compound, case, functional, remark, "reaction energy before product desorption, relative to the separated reactants [eV]", "overall reaction energy, separated reactants to separated products [eV]", energy required to desorb the gaseous product [eV]
amorphous HfO2 film surface with an areal OH density of 6.7/nm², "reaction C8H18O3P* + H2O → OctPO3H2 + OH* at a full inhibitor layer of octylphosphonic acid (bound by OctPO3H2 + OH* → PC8H17O3* + H* + H2O; 5.0 per nm²), 1.19 nm² surface unit cell", r2SCAN+rVV10, this method missed its lab check on layers' densities and losses; one patch of a glass that a learned potential made; other bonds change too, 0.28, 1.63, 1.35